Simulation summary

C6H4Br2O2Se (#7), at 1.5 GPa
functional: r²SCAN+D3(BJ)
d_max from O to its first coordination shell: 1.445 Å
(V − V_0)/V_0: -9.078 %

gamma-lithium phosphate, +2% equibiaxial strain in (010)
functional: r2SCAN
d_max from O to its first coordination shell: 1.549 Å
strain perpendicular to the (010) plane: -1.625 %